LuRbO2 (P6_3/mmc, No. 194), neutral missing O atom (v_O), 32-atom cell, chemical potentials of the pure elements by DFT-PBEsol => defect formation enthalpy ΔH_f 6.63 eV